First-principles data

We ran DFT (PBEsol) on MoFeB2 (Pmc21) and found that its average DOS within approximately ±0.2 eV of the Fermi level is 0.631 states/eV per atom, its spin polarization near the Fermi level is -39.27 % and its largest local magnetic moment (spin contribution) is 1.384 μ_B. We ran DFT-LDA on Ag2CuGe (P3m1) (under 5 GPa) (remark: doubtful: the k-mesh, or the interpolation on it, may be too coarse) and found that its average DOS within approximately ±0.2 eV of the Fermi level is 0.329 states/eV per atom and its average band velocity magnitude at EF is 9.039 10⁵ m/s. When TiCo (P-6m2) is calculated with DFT-LDA, the average DOS within approximately ±0.2 eV of the Fermi level is 1.346 states/eV per atom and the average band velocity magnitude at EF is 2.253 10⁵ m/s. We ran WC on HfCoNiSi2 (I-4m2) (biaxially strained by -0.8% in the (001) plane) and found that its average DOS within approximately ±0.2 eV of the Fermi level is 0.730 states/eV per atom.